Simulation summary

Cu3RhCo2Al6 (Cmmm) was studied in PET-OMat-S (machine-learned potential), where its bulk elastic modulus equals 146 GPa.
tetragonal NbRuAl2 (I-4m2) was studied in DFT-PBEsol, where its bulk elastic modulus equals 182 GPa.
hexagonal La7Sc (P-6m2) was studied in DFT-PBEsol, where its bulk elastic modulus equals 30 GPa.
Within DFT-PBE, rhombohedral MgHg4S5 (R3m) is found to have a bulk elastic modulus of 51 GPa.